DFT results

compound; system; theory; rise of the Ti (at 8.86 fs) [Å]; rise of the Ti (at 18.52 fs) [Å]; rise of the Ti (at 27.3 fs) [Å]; rise of the Ti (at 39.45 fs) [Å]; rise of the Ti (at 54.19 fs) [Å]; rise of the Ti (at 68.17 fs) [Å]
clean TiN(100) after replacing N with 3 F at 1.4 nm⁻²; recoil ejection of Ti from the surface, Ti given 9.235 eV along the outward surface normal, 4 Ti-N and 1 Ti-F bonds to the rest of the surface, Δz = 2.04 Å below the highest atom, 0.71 nm² cell, 0 K, single run; r2SCAN molecular dynamics; 0.53; 1.06; 1.51; 2.04; 2.57; 3.00